Calculations on Nb at the Hf position neighboring F at the O position in baddeleyite-type HfO2 (charge state +1, total spin 1/2, O site with CN = 3 (avg. O–Hf 2.08 Å), point group ≈ C1) with PBEsol on HSE06 geometries yield a N↑ − N↓ summed over all F atoms of 0.04 electrons, a N↑ − N↓ summed over all Hf atoms of 0.05 electrons, a N↑ − N↓ summed over all Nb atoms of 0.72 electrons and a N↑ − N↓ summed over all O atoms of 0.19 electrons.
Calculations on a top Si atom (originally bonded to 3 N and 1 F) carrying 1 C2H5 (the surface has 1 F fewer) on β-Si3N4(0001) surface terminated with 6.0 F and 6.0 NH per nm² (1.50 nm² surface cell) with r2SCAN+rVV10 yield a net Bader charge on the Si atom of 3.14 e, a total Bader charge on the ligands of -0.70 e, an outward displacement of the Si atom of 0.08 Å, a minimum Si-surface bond length of 1.71 Å and a remaining back-bond count of the Si atom to the surface of 3.
Calculations on H/GaN(10-10) with 6.1 H atoms nm⁻² adsorbed on the originally clean surface (0.99 nm² surface cell) with r2SCAN+rVV10 yield a change in vacuum level on surface modification, aligned to the potential in the slab interior of -0.08 eV.
With r2SCAN molecular dynamics, we obtain for one impact of a neutral 25 eV Kr atom on Si0.5Ge0.5(100)-(2×1):Cl surface with one Cl bonded to each dimer atom (normal incidence, aimed 0.1 Å from the highest Si atom, on a line passing 0.64 Å from an Cl 1.9 Å above the top and 0.10 Å from an Si at the top, slab at 0 K) (remark: one trajectory, not a mean) a largest depth attained by Kr along the inward normal from the uppermost host atom (negative above it) of -0.58 Å, a shortest distance reached between the projectile and any chlorine atom of 1.90 Å, a shortest distance reached between the projectile and any germanium atom of 2.42 Å, a shortest distance reached between the projectile and any silicon atom of 2.50 Å, a max. recoil energy (target Si atoms) of 2.71 eV and a max. recoil energy (target Ge atoms) of 1.86 eV.